Computed values

Compound  Symmetry  Method  Transparency bandwidth above the lowest plasmon energy [eV]  Hyperbolic bandwidth [eV]  C* value in CIELAB colour space  Lightness index L*  red–green coordinate a*  Colour coordinate b*
Nb3ZnMgLiN6  C2  DFT-r2SCAN  0.42  0.43  6  64  -2  -6